Task: estimate the r2SCAN meta-GGA result for a complex of hydrogen in an interstitial position and iron in an interstitial position (H_i–Fe_i) in diamond cubic elemental silicon (space group Fd-3m, No. 227) (charge +2, Cs symmetry, atom: the defect's H, with 2 Si as neighbours) (remark: further local modes may be missing).
Answer: ∠(Si–H–Si) 169 °

Task: estimate the r2SCAN meta-GGA result for hydrogen in an interstitial position (H_i) in HfSiO4 (hafnium orthosilicate) (space group I4_1/amd, No. 141) (charge -1, C2h symmetry, atom: the defect's H, with 2 Si as neighbours).
Answer: ∠(Si–H–Si) 180 °